Calculated properties

Si(100)-(2×1) with each dimer carrying OH on one atom and H on the other, OH always on the same side of the row, reaction O-H* + GaMe3 → O-GaMe2* + CH4 (first ligand exchange), 1.18 nm² slab cell | RPBE//r2SCAN+rVV10 (remark: not checked against measurements) | adsorption energy before reaction (negative if bound) 0.21 eV | reaction energy (from the separated reactants to the separated products) -1.04 eV | reaction energy (from the separated reactants to the adsorbed products, before desorption) -0.75 eV
α-cristobalite SiO2(101) with 4.9 single silanols per nm², reaction O-Ta(NMe2)4* + H → O-Ta(NMe2)3(NMeCH2)* + H2 (hydrogen abstraction by a radical; following O-H* + Ta(NMe2)5 → O-Ta(NMe2)4* + HNMe2; the grafted Ta is bonded to one O of the surface), 1.63 nm² cell | rev-vdW-DF2//r2SCAN+rVV10 (remark: not checked against measurements) | adsorption energy before reaction (negative if bound) -0.12 eV | reaction energy (from the separated reactants to the separated products) -0.96 eV | reaction energy (from the separated reactants to the adsorbed products, before desorption) -0.99 eV | desorption energy of the gaseous product 0.03 eV